Simulation summary

[DFT-r2SCAN] Hg₃Nb₂Se₄ (space group Imm2): largest atomic moment = 0.34 μB, magnetisation = 0.00 T, size of the spin polarisation at Fermi level = 7 %
[r²SCAN+D4] ordered WSe₀.₅S₁.₅ (space group P-6m2): magnetic moment = 0.00 μB per atom
[DFT-r2SCAN] Ba2CoO4 (space group C2/m): density = 5.52 g/cm³, cohesive energy = 5.14 eV/atom
[DFT-r2SCAN] SrLaCrTcO₆ (space group R3): formation energy = -2.79 eV per atom
[r²SCAN+rVV10] CaSnO2(OH)2 (space group Fdd2): volume = 10.2 Å³ per atom
[DFT-PBE] TlF (space group Cmcm): theoretical band gap = 3.41 eV
[r²SCAN+rVV10] ordered Hg₀.₅Cd₀.₅S (space group P3m1): shear modulus = 14 GPa, Young's modulus = 40 GPa
[DFT-r2SCAN] Li₂YTl (space group Fm-3m): magnetic moment = 0.00 μB per atom